Calculated properties

B3LYP-D4/C-PCM with 12 explicit outer waters gives aqueous [BiCl4(H2O)2]⁻ (octahedral, singlet) an average Bi–Cl bond length of 2.751 Å, a mean bond length ⟨Bi–O_w⟩ of 2.491 Å, a number of hydrogen bonds donated to outer-sphere water molecules of 4 and a number of H-bonds accepted from outer-shell waters of 10.